Calculated properties

compound & theory & remark & electronic contribution to the reaction energy [eV] & reaction free energy at 200 °C with each gas at 1 bar [eV] & reaction free energy at 300 °C with each gas at 1 bar [eV] & reaction free energy at 400 °C with each gas at 1 bar [eV] \\
\hline
the reaction Mo(N(CH3)2)4(g) + 2 BH3(g) → Mo(s) + 2 BH2N(CH3)2(g) + 2 CH2NH(g) + 2 CH4(g) & rev-vdW-DF2 & this method missed its lab check, putting depositions too far uphill & -3.97 & -6.04 & -6.48 & -6.90 \\